Computed values

* CaV3O8 (C2/m, No. 12), (101) surface plane, top layer O, then O and 2 O, from the bulk band edges: HSE06 VBM depth below vacuum 7.84 eV
* Ta2V0.25Mg0.75O6 (P42/mnm, No. 136), statistically disordered mixed crystal: r2SCAN+U formation enthalpy -3.18 eV atom⁻¹